Q: What does RPBE//r²SCAN+rVV10 give for a full inhibitor layer of trimethoxy(phenyl)silane (bound by SiPh(OMe)3 → SiC9H13O3* + ½ H2) on clean (111) facet of Cu (1.48 nm² cell, 2.0 molecules per nm²) (remark: r2SCAN+rVV10 missed its lab check on layers' densities and losses; the full layer is unfavourable at 200 °C and 100 Pa; this layer may not form)?
A: The mean energy of reaction per molecule is 2.28 eV and the reaction energy for refilling the vacancy left by the most weakly bound molecule is 2.42 eV.